Simulation summary

[SG4] KYTe2 (space group P-3m1): elastic Debye temperature = 194.8 K
[SevenNet-0 (machine-learned potential)] Cu₂NiNb (space group Pmmn) (remark: doubtful: it relaxed to a cell whose proportions differ from the given one's by over 8%): energy of formation = -0.1 eV per atom
[r2SCAN] WNbTa₄ (space group C2/m): theoretical band gap = 0.0 eV
[r2SCAN] BeCs₄As₂ (space group R-3m), same cell size and shape as Cs₄BeP₂: lowest optical phonon at the zone centre (negative if imaginary) = 30.53 cm⁻¹, mean electronic relative permittivity = 4.689, long-wavelength refractive index (mean over directions) = 2.165
[rev-vdW-DF2] Nb₄Se₃S₅ (space group Cm): theoretical band gap = 0.0 eV
[PBEsol] Pd₂ZrSr (space group P4/mmm): volume = 21 Å³ per atom
[SevenNet-l3i5 (machine-learned potential)] ZnRhRuZr (space group Pmmm): shear modulus (Hill average) = 59.70 GPa, Young's modulus (Hill average) = 162.1 GPa, Poisson's ratio (Hill average) = 0.358, longitudinal speed of sound in a polycrystal = 5.344 km/s, transverse speed of sound in a polycrystal = 2.513 km/s, elastic Debye temperature = 335.4 K
[PET-OMAD-S (machine-learned potential)] ScVO4 (space group P2/c): shear modulus (Hill average) = 61.50 GPa, Young's modulus (Hill average) = 163.6 GPa, energy relative to the I41/a structure = 18.24 meV/atom, Poisson's ratio (Hill average) = 0.330, longitudinal speed of sound in a polycrystal = 7.413 km/s, transverse speed of sound in a polycrystal = 3.736 km/s
[WC] Ru₂NbTi (space group P4/mmm), applied [100]–[001] shear of +1.2%: density of states within about 0.2 eV of the Fermi level = 1.069 states/eV per atom, mean Fermi velocity = 3.124 10⁵ m/s
[DD-r2SCANH] ZnNaKO₂ (space group C2/c): theoretical smallest direct gap = 5.049 eV
[PBEsol+SOC] CaPtAs (space group P-6m2), on the lattice of LaPtAs: density of states within about 0.2 eV of the Fermi level = 0.455 states/eV per atom, mean Fermi velocity = 5.896 10⁵ m/s
[GW (G₀W₀@HSE06)] Mg2Zn2CdS2Te3 (space group Cm): theoretical band gap = 2.5 eV
[PBEsol] KSeAsS (space group Cc): hole mass (harmonic mean over directions) = 1.240 m_e
[HSE06] Mo3Zn (space group Pm-3n): volume = 15 Å³ per atom
[HISS] Sn₂Zn₂As₃Sb (space group C2), -1.6% biaxial strain parallel to (001): volume = 26 Å³ per atom
[OFR2] Mg₂SrN₂ (space group P-3m1), uniaxial strain ε = +0.75% along [1-100]: theoretical smallest direct gap = 2.009 eV
[HSE06] AgNO₃ (space group R-3c), applied [0001]–[11-20] shear of +3%: theoretical smallest direct gap = 3.449 eV
[r2SCAN] 1T-SiTe₂: density = 5.313 g/cm³, mean distance to the nearest neighbour = 2.718 Å, lattice constant a = 3.798 Å, lattice constant c = 7.089 Å, mean distance from the Si site to its 6 nearest neighbours = 2.718 Å [expt.: SiTe2 (CdI2 type, P-3m1): density 4.39 g/cm³ (pycnometry)]
[SG4] SrCu2Sn2 (space group C2/m): volume = 22 Å³ per atom
[PBEsol] V₃W₂C₅ (space group P-6m2): density of states within about 0.2 eV of the Fermi level = 0.700 states/eV per atom
[HSE06] SrAuZn2Sn (space group I4mm): lowest optical phonon at the zone centre (negative if imaginary) = 45.48 cm⁻¹
[HISS] Zn₃PbSTe₃ (space group R3m): volume = 30 Å³ per atom
[HSE06] Hf2Ru (space group P4/mmm) (remark: doubtful: it includes the strain energy of another functional's geometry): energy of formation = -0.6 eV per atom
[HSE06] PtPdFe₂Mn₂ (space group P2/m) (remark: not the ground state; without LO-TO splitting): top optical phonon = 263 cm⁻¹